Calculated properties

SevenNet-0 (machine-learned potential) gives Co₅AlCu (space group I4mm) a bulk modulus B of 166 GPa.